{"formula": "SrCo2N2", "sg": "I4/mcm", "case": "(100) surface, 6.0 Å film", "xc": "hybrid DFT (HSE06)", "electron affinity [eV]": 2.31}